Calculated properties

Compound & Symmetry & System & Theory & Remark & Result \\
\hline
RhH(CO)4(ads) on NH-precovered Rh(111) with a NH areal density of 6.0 × 10^14 cm⁻² & - & slab area 1.01 × 10⁻¹⁴ cm² per cell & rev-vdW-DF2 & this method missed its lab check on clean surfaces; a bond is so stretched that an adsorbate may be little more than its pieces; the layer rearranges into a higher form than its reference, and a lower one may exist; an adsorbed state may be short-lived; it may split as it lands & energy of adsorption (negative = exothermic) -2.93 eV; adsorption energy difference from the bare surface (positive if weaker) 0.81 eV \\
wurtzite aluminum nitride & - & Zn_{Al}–Ge_{Al} center, charge -1, spin 1/2, about C1 symmetry, nucleus: N with 3 Al at 1.86 to 1.88 Å and 1 Ge at 1.99 Å, 1.99 Å from the atom with the most spin & HSE & this charge is never the stable one & isotropic part of the nitrogen-14 hyperfine tensor 74.8 MHz; dipolar hyperfine coupling T of ¹⁴N (A∥ = A_iso + 2T) 6.31 MHz; C_Q(¹⁴N) 1.28 MHz; EFG asymmetry parameter η 0.32; Voronoi spin population of the atom 0.144 electrons; s contribution to the site's PAW-sphere spin magnetisation 0.024 electrons \\
adsorbed H2 on Me-amd-precovered (2.4 nm⁻²) Ru(10-15) & - & 1.69 nm² cell, Me-amd: N,N'-dimethylacetamidinate & rev-vdW-DF2 & an adsorbed state may be short-lived; it may split as it lands & sum of net atomic Bader charges over the adsorbate -0.10 e; work function change upon adsorption, ΔΦ -0.02 eV; highest harmonic wavenumber of the adsorbate 1991 cm⁻¹ \\
wurtzite zinc oxide & - & N_{O}–Cu_{Zn} center, charge -1, spin 1/2, about C3v symmetry, nucleus: O with 4 Zn at 1.95 to 2.03 Å, 4.91 Å from the atom with the most spin, mean of 3 alike & HSE & - & principal component of A(¹⁷O) with the smallest absolute value -4.55 MHz; ¹⁷O principal hyperfine coupling constant (middle by magnitude) -4.59 MHz; ¹⁷O HFC principal value A_ii (greatest in magnitude) -7.37 MHz; core correction A_1c to the ¹⁷O Fermi-contact hyperfine coupling 0.59 MHz \\
the reaction Ir(hfac)(CO)2* → Ir(CF3C(O)CC(CF3)O)(CO)2* + H* on Ir(111) precovered with 11.2 Al per nm² & - & 1.61 nm² cell, hfac: hexafluoroacetylacetonate & optB88-vdW//rev-vdW-DF2 & the same calculation in rev-vdW-DF2 missed its lab check on clean surfaces' barriers; the surface itself rearranges; it may split as it lands; the layer rearranges into a higher form than its reference, and a lower one may exist; the search may have missed a lower arrangement of the layer; only an estimate, as no saddle converged; further bonds break past the saddle & E_a from the adsorbed reactant 2.35 eV \\
fluorinated β-Ga2O3(010) with 11.6×10¹⁴ F/cm² & - & ligand transfer F* + AlCl(CH3)2 → CH3* + AlFCl(CH3), which hands CH3 to a top Ga atom (originally bonded to 3 F and 2 O; already with 1 CH3 in place of as many F), periodic surface cell, 1.37 nm² in area & ωB97M-V//r2SCAN+rVV10 & not checked against measurements; the ligand ends on another atom; the surface is metastable, as it has a lower form & ΔE_r from the lowest-energy bound state found to the separated products 2.20 eV \\
orthorhombic Hf0.5Zr0.5O2 between TiN(111) electrodes with 5.6 more O per nm² & - & O atom (bonded to 1 Si at 1.86 Å, 2 Hf at 2.19 to 2.43 Å and 2 Ti at 2.42 to 2.43 Å; bonded to the added Si; 1.3 Å outside the electrode's outer plane that the polarization points towards) at Si on Ti's site (in the electrode's outer plane that the polarization points towards) in a stack & PBEsol ΔSCF on r2SCAN geometries & atoms' shifts narrowly missed their lab check; one small model of the interface; the oxide has a head-to-head domain wall; the shift's zero is unsure by a few tenths of an eV & O 1s core-level shift vs. the average line 3–5.5 Å from the metal in pristine orthorhombic Hf0.5Zr0.5O2 0.38 eV; initial-state part of the O 1s shift (relative to the mean line 3 to 5.5 Å from the metal in the orthorhombic Hf0.5Zr0.5O2 without the defect) 0.68 eV; final-state (screening) part of the O 1s shift (relative to the mean line 3 to 5.5 Å from the metal in the orthorhombic Hf0.5Zr0.5O2 without the defect) -0.30 eV \\
wurtzite GaN with Mg on 8.33% of the cation sites and Si on 8.33% of the cation sites & - & (0001) film at +2% biaxial strain, one quasi-random Ga40Mg4Si4N48 cell, single domain & r2SCAN+rVV10 & not checked against measurements & elastic constant C11 317 GPa; elastic constant C12 103 GPa; elastic constant C13 91 GPa; elastic constant C33 340 GPa; elastic constant C44 98 GPa \\
rutile GeO2 & P42/mnm & Cu on Ge's site, net spin 2 μB at charge -1 and 1 μB at charge -2 & DD-r2SCAN & from an extrapolated curve; such barriers missed their lab check, and real ones can be far lower & classical activation energy for electron capture at charge -1, from the CC diagram 0.26 eV \\
indium zinc oxide (amorphous, 1 In per 5 Zn) & - & O atom (bonded to 2 In and 2 Zn; to 2 In and 1 Zn without the defect; 2.39 Å from the defect) at interstitial H (charge -1; as H on metal; nearest metals Zn at 1.7 Å, In at 1.9 Å, In at 2.8 Å, Zn at 2.8 Å and Zn at 2.9 Å) & HSE06 on r2SCAN geometries & such values missed their lab check; a learned potential made the glass; usually not the lowest form at this charge & NQCC C_Q for ¹⁷O -4.81 MHz \\
Si–O bond cleavage by aqueous HF2⁻ in the low-k organosilicate cluster model Si(CH3)(OH)2-OSiH3 & - & no added explicit water, 1 mol L⁻¹ etchant, associative reaction path & r2SCAN-D4/SMD//B3LYP-D4 & this method missed its lab check; the change with temperature is unreliable; with so few waters the barrier may be far off & log10 of the pseudo-first-order Eyring rate constant per bond in s⁻¹ at 80 °C and 1 mol/L etchant 5.5 \\
GaN:Ca,Zr (16.7 and 16.7 cat%, respectively), layered hexagonal structure with the layers fixed flat & - & in-plane lattice fixed to that of wurtzite (0001) at +2% biaxial strain, one Ga32Ca8Zr8N48 special quasirandom structure & r2SCAN+rVV10 & - & effective coordination number of gallium 3.4; mean interatomic distance from Ga to its bonded neighbors 1.931 angstrom; effective coordination number of calcium 4.5; mean interatomic distance from Ca to its bonded neighbors 2.267 angstrom; effective coordination number of zirconium 4.2; mean interatomic distance from Zr to its bonded neighbors 2.088 angstrom \\
the aqueous oxidation of the Si-Ge bond of Si(GeH3)3-GeH3 (a cluster model of SiGe) by peracetic acid with HF & - & 3 further explicit waters, etchant at 1 mol/L, its parts already together, one-step oxidation & B3LYP-D4/C-PCM & this method missed its lab check; ωB97M-V's barriers for Ge and SiGe are far above those from measured etch rates & free energy rise between the two structures that determine the ωB97M-V barrier (25 °C) 120.7 kJ/mol \\
Ru/a-Al2O3/Ru junction with (0001)-oriented electrodes & - & model's 10 Ru atoms bonded to nine Ru and one O in the electrode in a stack & PBEsol on r2SCAN geometries & atoms' shifts narrowly missed their lab check; one small model of the interface; the stack has a lower, rebuilt form & average initial-state Ru 3d chemical shift from the mean binding energy in the electrode interior -0.09 eV; min. initial-state Ru 3d BE shift vs. the mean BE inside the electrode -0.22 eV; max. initial-state Ru 3d BE shift vs. the mean BE inside the electrode 0.14 eV \\
SiH4 adsorbed on Si-terminated CoSi2(111) precovered with 2.7 cyclopentadienyl (Cp) per nm² & - & slab area 1.49 × 10⁻¹⁴ cm² per cell & rev-vdW-DF2 & the search may have missed a lower arrangement of the layer & d_Si–H of the adsorbed species 1.49 angstrom \\
amorphous Ga-Zn oxide (Ga:Zn = 2:1) & - & Ga atom (bonded to 4 O; 3.34 Å from the defect) at an O vacancy with one H 2.2 Å away (charge -1; as H on metal; the missing O was bonded to 2 Ga and 1 Zn; the metals nearest to the vacant site are Ga at 1.2 Å, Zn at 1.9 Å, Ga at 2.4 Å, Ga at 2.7 Å and Zn at 3.1 Å) & HSE06 on r2SCAN geometries & such values missed their lab check; a learned potential made the glass; metals trap two of the electrons & ⁷¹Ga quadrupolar coupling constant C_Q 23.0 MHz \\
bare monoclinic WO3(001) & - & ordered monolayer of the phosphonic acid C11H23O3P (R-PO(OH)2 → RPO3H* + H*, R = undec-10-enyl, H* on a surface anion), 1.84 molecules per nm², 1 per cell & BEEF-vdW on rev-vdW-DF2 geometries & this kind of calculation missed its lab check; such changes were mostly too negative; protons moved, so the layer isn't quite the equation's product & coating-induced work function change Δφ from the vacuum level shift under flat-band conditions -1.00 eV \\
wet-chemical scission of the zirconium silicate model compound SiF3–OZr(OH)3 at its Si–O linkage by F⁻ in aqueous medium & - & 3 additional explicit H₂O, etchant at 1 mol L⁻¹, alternative pathway (associative) rather than the lowest found & PBE0-D3(BJ)/SMD//B3LYP-D4 & this method missed its lab check; the metal has fewer neighbors than in many solids, so may react far more easily than its film; the metal may hold too few waters; forms with a further bridge, which can be much lower, were left out & largest free energy barrier at 25 °C measured from the reactants or any preceding minimum 48.7 kJ/mol \\
amorphous InGaZnO4 of low density (5.24 g/cm³) & - & In atom (neighbours O at 2.05, 2.12, 2.23 and 2.26 Å; nearest metal Ga at 3.11 Å; 2.0 Å from the defect) with the most spin in its sphere at an O vacancy with one H 3.9 Å away (charge 0; as H on metal; the missing O was bonded to 1 In, 2 Ga and 1 Zn; the metals nearest to the vacant site are In at 2.0 Å, Zn at 2.3 Å, Zn at 2.4 Å, In at 2.6 Å and Zn at 3.5 Å) & HSE06 on r2SCAN geometries & not checked against measurements; a learned potential made the glass; it may ionize in a larger cell; this method's Ga and In couplings were 30 to 70% too small in two measured radicals; the isotropic part lacks core polarization; this form is never the stable one in HSE06 & isotropic hyperfine constant A_iso of ¹¹⁵In 3565 MHz; principal ¹¹⁵In hyperfine coupling constant of least magnitude 3497 MHz; ¹¹⁵In hyperfine interaction along the principal axis of second-strongest coupling 3502 MHz; largest-magnitude eigenvalue of the In-115 hyperfine matrix 3697 MHz \\
Y-doped ferroelectric HfO2 (Pca21, 12.5% cation substitution, 3.12% of O sites vacant for charge compensation) with dopants filling adjacent (001) cation planes one after another & - & Hf28Y4O62 cell relaxed to zero stress, spatially uniform P reversal passing through the tetragonal configuration & GGA-PBEsol & the same calculation in r2SCAN+rVV10 missed its lab check; a more distorted form of the stress-free polar phase is lower; real films switch at far lower fields & forward intrinsic coercive field (maximum-slope estimate from the switching path) 10.2 MV/cm; E_c (intrinsic, max. path slope, backward) 6.4 MV/cm \\
shorted metal-ferroelectric-metal structure of Pca2_1 Hf0.5Zr0.5O2(001) with Ti-terminated TiN(111) as top and bottom electrodes & - & 8 cation planes thick, ordered alloy, rock-salt TiN strained to fit the film, abrupt single-domain model, polarization counted from cubic fluorite, polarized from bottom to top, with one added O atom between cation planes 4 and 5 from the bottom, one per 79 Å², neutral cell, planes counted from the interface that the polarization points away from & r2SCAN+rVV10 & not checked against measurements; the added atom left the layer that it was put in; the film became distorted at an interface & shift of the local bands in cation layer 1 caused by the defect, measured from the Fermi energy 0.00 eV; shift of the local bands in cation layer 2 caused by the defect, measured from the Fermi energy 0.03 eV; shift of the local bands in cation layer 3 caused by the defect, measured from the Fermi energy 0.05 eV; shift of the local bands in cation layer 4 caused by the defect, measured from the Fermi energy 0.06 eV; shift of the local bands in cation layer 5 caused by the defect, measured from the Fermi energy 0.05 eV; shift of the local bands in cation layer 6 caused by the defect, measured from the Fermi energy -0.02 eV \\
α-cristobalite SiO2(101) with 4.9 single silanols per nm² & - & band of the Si-O stretch of OH bonded to Si (2 modes per cell) at the reacting site before the step Hf-O-H* + GaMe3 → Hf-O-GaMe2* + CH4 (earlier: HfCl4 binds at O-H and loses Cl as HCl, then H2O replaces the grafted group's Cl with OH, releasing HCl (three times)), 1.6 nm² cell & GGA-PBEsol & - & average bond length for the stretching mode 1.623 angstrom \\
near-interface Si dangling bond with three O back-bonds at SiO2/Si-strained Si0.5Ge0.5(001) & - & 3.6 Å into the amorphous SiO2 from interface 2, total charge 0, reaction: Si-H + H′2 → Si-H′ + HH′ & r2SCAN + harmonic transition-state theory & one path at one site in one model; an end point may not be fully relaxed; the path dips below its end; only H's modes are counted; no tunnelling; the same calculation in HSE06 missed its lab check & reverse-rate isotope ratio, H over D, at T = 125 °C 1.8; reverse-rate isotope ratio, H over D, at T = 400 °C 1.9 \\
the aqueous equilibrium [Ta(C2O4)(OH)4]⁻ ⇌ [TaO(C2O4)(OH)3]²⁻ + H⁺ & - & ligand, in any protonation state: oxalate & ωB97M-V/SMD//B3LYP-D4 with no outer waters and a literature proton hydration energy & this method missed its lab check; the method's mean absolute error on like measurements is 4.1 log units & pKa (25 °C) 5.9; standard Gibbs free energy change for the reaction at 25 °C 33.8 kJ/mol \\